Simulation summary

crystal & space group & case & functional & remark & surface energy [J/m²] & observed \\
\hline
MgHf2C & R-3m & (11-20) surface, 9.8 Å film & TM & doubtful: it includes the strain energy of another functional's geometry & 2.40 & - \\
Cl2LiO4Sb3 & Amm2 & (110) surface plane, film 3.7 angstroms in thickness & PBEsol+D3 & doubtful: it includes the strain energy of another functional's geometry & 0.67 & - \\
Zr3NbC2N2 & P-6m2 & (11-20) surface, 6.3 Å film & PET-OMat-S (machine-learned potential) & - & 2.42 & - \\
Na3ScF6 & P21/c & (001) surface, 4.1 Å film & hybrid DFT (HSE06) & - & 0.44 & - \\
copper & R-3m & (10-11) surface plane, film 10.8 angstroms in thickness & DFT-LDA & doubtful: it includes the strain energy of another functional's geometry & 1.81 & Cu (Fm-3m): mean surface energy = 1.67 J/m² (solid-vapour, used for boundary data at 1065 C) \\
NbRh & Pmma & (110) surface plane, film 7.8 angstroms in thickness & HSEsol & doubtful: it includes the strain energy of another functional's geometry & 2.82 & - \\
NaAcTe2 & R-3m & (11-20) surface, 9.4 Å film & N12-SX & doubtful: it includes the strain energy of another functional's geometry & 0.53 & - \\
Cu3GeO4 & Pmn21 & (110) surface plane, film 8.3 angstroms in thickness & DFT (PBEsol) & doubtful & 0.56 & - \\
Ag2CoCu3 & P-3m1 & (10-10) surface plane, film 9.2 angstroms in thickness & hybrid DFT (HSE06) & doubtful: it includes the strain energy of another functional's geometry & 1.03 & - \\
AlCuSSe & Cc & (010) surface plane, film 7.6 angstroms in thickness & PET-OMat-S (machine-learned potential) & - & 0.42 & - \\
Ag2AsS3 & Imm2 & (010) surface plane, film 11.4 angstroms in thickness & hybrid DFT (HSE06) & doubtful: it includes the strain energy of another functional's geometry & 0.18 & - \\
Hg2Zn3Se4Te & R3m & (010) surface, 8.4 Å film & HSE03 & doubtful: it includes the strain energy of another functional's geometry & 0.19 & - \\
rutile vanadium dioxide & - & (110) surface plane, film 6.4 angstroms in thickness & hybrid DFT (HSE06) & doubtful: it includes the strain energy of another functional's geometry & -0.02 & - \\
GaPdSc & Pnma & (001) surface plane, film 3.7 angstroms in thickness & DFT (PBEsol) & - & 1.85 & - \\
ordered In0.5Ga0.5As & R-3m & (11-20) surface plane, film 5.8 angstroms in thickness & r2SCAN+SOC & doubtful: it includes the strain energy of another functional's geometry & 0.58 & - \\
Ni6SnSe2 & I4mm & (100) surface, 7.3 Å film & hybrid DFT (HSE06) & doubtful: it includes the strain energy of another functional's geometry & 1.20 & - \\
GeHfTi & I4/mmm & (001) surface plane, film 7.4 angstroms in thickness & DFT (PBEsol) & - & 2.00 & - \\
N3RhSr3 & P63/m & (0001) surface plane, film 7.9 angstroms in thickness & DFT (PBEsol) & - & 0.71 & - \\
Si3Yb5 & P63/mcm & (10-11) surface plane, film 4.8 angstroms in thickness & DFT (r2SCAN) & doubtful & 0.95 & - \\
BeHgS2 & R3m & (11-20) surface plane, film 9.3 angstroms in thickness & DFT (r2SCAN) & - & 0.13 & - \\
NiRhVZn & P4mm & (110) surface plane, film 5.7 angstroms in thickness & hybrid DFT (HSE06) & doubtful: it includes the strain energy of another functional's geometry & 2.00 & - \\
HgZn2SSe2 & I-4m2 & (100) surface, 6.0 Å film & SevenNet-l3i5 (machine-learned potential) & - & 0.29 & - \\
Br3K2Tl & Immm & (001) surface plane, film 20.9 angstroms in thickness & DFT (r2SCAN) & - & 0.25 & - \\
ordered Ge0.5Si0.5O2 & Cmmm & (010) surface plane, film 9.2 angstroms in thickness & r2SCAN+D3(BJ)-ATM & - & 1.54 & - \\